First-principles data

| Crystal | Case | Functional | Remark | ⁶⁷Zn NMR quadrupolar coupling parameter C_Q [MHz] |
|---|---|---|---|---|
| low-density amorphous InGaZnO4 (5.53 g/cm³) | Zn atom (bonded to 4 O at 1.93 to 2.00 Å), undefected host, quenched structure no. 5 | LAK on r2SCAN geometries | such values missed their lab check; a learned potential made the glass | 21.0 |